Simulation summary

zinc-blende SiC, substitutional Ga impurity at the C site, charge +1, 2 unpaired electrons by HSE06 (remark: rough, as its electronic state depends on the k-points) -> on-site force constant of Ga (softest direction) 14.0 eV/Å², on-site force constant of Ga (intermediate direction) 14.0 eV/Å², on-site force constant of Ga (stiffest direction) 24.3 eV/Å²